DFT results

RPBE + transition-state theory with a kT/h prefactor predicts that a Si dangling bond (backed by two Si and one Ge) near the interface of SiO2 on Si0.5Ge0.5(001) strained to Si (0.8 Å into the Si0.5Ge0.5 from interface 2, total charge 0, reaction: Si-H + HF → Si-F + H2) (remark: one path at one site in one model; the reactants have a lower arrangement; not checked against measurements) has a log10 of the ZPE-corrected forward rate constant in s⁻¹ at 125 °C of -1.6 and a log10 of the ZPE-corrected forward rate constant in s⁻¹ at 400 °C of 4.5.

RPBE + transition-state theory with a kT/h prefactor gives a single O vacancy near where noncrystalline Al2O3 meets the (001) face of SnO (1.7 Å into the amorphous Al2O3 from interface 1, total charge 0, reaction: the O vacancy + H2 → 2 H on its cations) (remark: one path at one site in one model; not checked against measurements) a log10 of the ZPE-corrected forward rate constant in s⁻¹ at 125 °C of 4.2, a log10 of the ZPE-corrected forward rate constant in s⁻¹ at 400 °C of 8.0, a log10 of the ZPE-corrected reverse rate constant in s⁻¹ at 125 °C of -2.9 and a log10 of the ZPE-corrected reverse rate constant in s⁻¹ at 400 °C of 3.8.

HSE06 + transition-state theory with a kT/h prefactor gives a dangling bond on an In atom bonded to two P and one O, close to the interface of In-terminated InP(001) with Al2O3 (0.4 Å into the InP from interface 2, the lower cation-terminated (001) face of InP against Al2O3, total charge 0, reaction: In• + HCl → In-Cl + H) (remark: one path at one site in one model; the dangling bond's spin starts on another atom; the released atom ends up bonded, not free; may include a change elsewhere in the stack; not checked against measurements) a log10 of the ZPE-corrected forward rate constant in s⁻¹ at 125 °C of 10.8, a log10 of the ZPE-corrected forward rate constant in s⁻¹ at 400 °C of 11.9, a log10 of the ZPE-corrected reverse rate constant in s⁻¹ at 125 °C of -5.9 and a log10 of the ZPE-corrected reverse rate constant in s⁻¹ at 400 °C of 2.0.

HISS + transition-state theory with a kT/h prefactor gives a Si dangling bond back-bonded to three Si atoms near the HfO2/Si(001) interface (0.6 Å into the Si from interface 1, the upper (001) face of Si against HfO2, total charge -1, reaction: Si-H → H in one of that atom's back bonds) (remark: one path at one site in one model; a carrier stays in the bands, so the reacting atoms have another charge; the same calculation in HSE06 missed its lab check) a log10 of the ZPE-corrected forward rate constant in s⁻¹ at 125 °C of -7.3 and a log10 of the ZPE-corrected forward rate constant in s⁻¹ at 400 °C of 1.2.

HISS + transition-state theory with a kT/h prefactor predicts that the •Si≡O3 defect near the interface of SiO2 on Si-strained Si0.75Ge0.25(110) (4.3 Å into the amorphous SiO2 from interface 2, total charge 0, reaction: Si-H + HCl → Si-Cl + H2) (remark: one path at one site in one model; an end point may not be fully relaxed; the reactants have a lower arrangement; not checked against measurements) has a log10 of the ZPE-corrected forward rate constant in s⁻¹ at 125 °C of -0.8 and a log10 of the ZPE-corrected forward rate constant in s⁻¹ at 400 °C of 5.0.

HISS + transition-state theory with a kT/h prefactor gives an O vacancy near the interface of amorphous SiO2 on rutile SnO2(101) (1.9 Å into the rutile SnO2 from interface 1, total charge +1, reaction: H in the O vacancy → the vacancy + H on a nearby anion) (remark: one path at one site in one model; a route with other bond changes is lower; not checked against measurements) a log10 of the ZPE-corrected forward rate constant in s⁻¹ at 125 °C of -17.0, a log10 of the ZPE-corrected forward rate constant in s⁻¹ at 400 °C of -4.5, a log10 of the ZPE-corrected reverse rate constant in s⁻¹ at 125 °C of -16.6 and a log10 of the ZPE-corrected reverse rate constant in s⁻¹ at 400 °C of -4.3.

HSE06 + transition-state theory with a kT/h prefactor predicts that a Ge dangling bond (backed by three Ge) near the interface of HfO2 on Ge(001) (0.6 Å into the Ge from interface 1, the upper (001) face of Ge against HfO2, total charge 0, reaction: Ge-H → bare Ge + H in a nearby bond) (remark: one path at one site in one model; a route with other bond changes is lower; the bonds that change differ from those named; not checked against measurements) has a log10 of the ZPE-corrected forward rate constant in s⁻¹ at 125 °C of -10.8, a log10 of the ZPE-corrected forward rate constant in s⁻¹ at 400 °C of -0.9, a log10 of the ZPE-corrected reverse rate constant in s⁻¹ at 125 °C of 4.1 and a log10 of the ZPE-corrected reverse rate constant in s⁻¹ at 400 °C of 7.9.

r²SCAN + transition-state theory with a kT/h prefactor predicts that V_O defect in the interface region of a-Al2O3 on a-SiO2 (0.5 Å into the amorphous Al2O3 from interface 2, total charge +1, reaction: H in the O vacancy → the vacancy + H on a nearby anion) (remark: one path at one site in one model; not checked against measurements) has a log10 of the ZPE-corrected forward rate constant in s⁻¹ at 125 °C of -16.3, a log10 of the ZPE-corrected forward rate constant in s⁻¹ at 400 °C of -4.1, a log10 of the ZPE-corrected reverse rate constant in s⁻¹ at 125 °C of -0.4 and a log10 of the ZPE-corrected reverse rate constant in s⁻¹ at 400 °C of 5.3.

r²SCAN+rVV10 + transition-state theory with a kT/h prefactor gives a missing O atom near the interface of La-doped HfO2/SiO2 on an Si(001) substrate (4.8 Å into the amorphous HfO2 from interface 2, the first interface of SiO2 with HfO2, total charge 0, reaction: the O vacancy + H2 → 2 H on its cations) (remark: one path at one site in one model; the reactants have a lower arrangement; not checked against measurements) a log10 of the ZPE-corrected forward rate constant in s⁻¹ at 125 °C of 10.9 and a log10 of the ZPE-corrected forward rate constant in s⁻¹ at 400 °C of 11.9.

HISS + transition-state theory with a kT/h prefactor gives a threefold-coordinated N with a dangling bond (bonded to three Ga) near the Al2O3/Al0.25Ga0.75N(0001) interface (1.0 Å into the Al0.25Ga0.75N from interface 2, the N face, (000-1), of Al0.25Ga0.75N against Al2O3, total charge 0, reaction: N-H → bare N + H on a nearby anion) (remark: one path at one site in one model; not checked against measurements) a log10 of the ZPE-corrected forward rate constant in s⁻¹ at 125 °C of -7.9 and a log10 of the ZPE-corrected forward rate constant in s⁻¹ at 400 °C of 0.8.

HSE06 + transition-state theory with a kT/h prefactor predicts that a regular O atom near the interface of Al2O3 on cation-terminated In0.5Ga0.5As(001) (0.8 Å into the amorphous Al2O3 from interface 2, the lower cation-terminated (001) face of In0.5Ga0.5As against Al2O3, total charge +1, reaction: H in a bond of the channel → H on the interface's O) (remark: one path at one site in one model; the bonds that change differ from those named; not checked against measurements) has a log10 of the ZPE-corrected forward rate constant in s⁻¹ at 125 °C of 1.9 and a log10 of the ZPE-corrected forward rate constant in s⁻¹ at 400 °C of 6.6.

RPBE + transition-state theory with a kT/h prefactor gives a near-interface O vacancy in the nitrided SiO2/4H-SiC system on the polar (0001) and (000-1) faces (0.4 Å into the amorphous SiO2 from interface 1, the Si face, (0001), of 4H-SiC against nitrided SiO2, total charge 0, reaction: Si-Si + HF → Si-F + H-Si) (remark: one path at one site in one model; may include a change elsewhere in the stack; not checked against measurements) a log10 of the ZPE-corrected forward rate constant in s⁻¹ at 125 °C of 0.6, a log10 of the ZPE-corrected forward rate constant in s⁻¹ at 400 °C of 5.9, a log10 of the ZPE-corrected reverse rate constant in s⁻¹ at 125 °C of -11.5 and a log10 of the ZPE-corrected reverse rate constant in s⁻¹ at 400 °C of -1.3.

HISS + transition-state theory with a kT/h prefactor gives a near-interface O vacancy in a-SiO2/β-Ga2O3(-201) (6.1 Å into the β-Ga2O3 from interface 1, total charge +2, reaction: H in the O vacancy + H on a nearby anion → the vacancy + H2) (remark: one path at one site in one model; not checked against measurements) a log10 of the ZPE-corrected forward rate constant in s⁻¹ at 125 °C of -1.1, a log10 of the ZPE-corrected forward rate constant in s⁻¹ at 400 °C of 4.8, a log10 of the ZPE-corrected reverse rate constant in s⁻¹ at 125 °C of 6.8 and a log10 of the ZPE-corrected reverse rate constant in s⁻¹ at 400 °C of 9.5.

HISS + transition-state theory with a kT/h prefactor predicts that a Si dangling bond (backed by three Si, a model of the Pb1 centre) near the interface of SiO2 on a Si(001) substrate (0.6 Å into the Si from interface 2, total charge 0, reaction: Si-H + H2S → Si-SH + H2) (remark: one path at one site in one model; the reactants have a lower arrangement; not checked against measurements) has a log10 of the ZPE-corrected forward rate constant in s⁻¹ at 125 °C of -7.3 and a log10 of the ZPE-corrected forward rate constant in s⁻¹ at 400 °C of 1.2.

RPBE + transition-state theory with a kT/h prefactor predicts that regular Zr-O bonding site near the all-amorphous interface of ZrO2 on Al2O3 (1.3 Å into the amorphous ZrO2 from interface 1, total charge 0, reaction: Zr-O + H2 → Zr-H + H-O) (remark: one path at one site in one model; not checked against measurements) has a log10 of the ZPE-corrected forward rate constant in s⁻¹ at 125 °C of 9.3, a log10 of the ZPE-corrected forward rate constant in s⁻¹ at 400 °C of 11.0, a log10 of the ZPE-corrected reverse rate constant in s⁻¹ at 125 °C of 5.6 and a log10 of the ZPE-corrected reverse rate constant in s⁻¹ at 400 °C of 8.8.

HSE06 + transition-state theory with a kT/h prefactor gives an N vacancy near the interface of Si3N4 on the polar faces of Al0.25Ga0.75N (5.8 Å into the Al0.25Ga0.75N from interface 2, the N face, (000-1), of Al0.25Ga0.75N against Si3N4, total charge +2, reaction: H in the N vacancy → the vacancy + H on a nearby anion) (remark: one path at one site in one model; not checked against measurements) a log10 of the ZPE-corrected forward rate constant in s⁻¹ at 125 °C of -15.1 and a log10 of the ZPE-corrected forward rate constant in s⁻¹ at 400 °C of -3.4.